cubic SrTiO<sub>3</sub>, substitutional barium on the strontium site, site fraction 1/8 by PBE -> energy of substitution 0.40 eV
4H-SiC (#186), substitutional aluminum on the silicon site (site 1 of 2), site fraction 1/16 by PBEsol (remark: doubtful: it includes the strain energy of another functional's geometry) -> energy of substitution 1.80 eV